First-principles data

Q: What does WC give for SnCaBa2Se3S (space group Pm) (remark: doubtful: it includes the strain energy of another functional's geometry)?
A: The energy of mixing from Ba2CaSnSe4 and Ba2CaSnS4 in the P2/m structure is 5.363 meV/atom.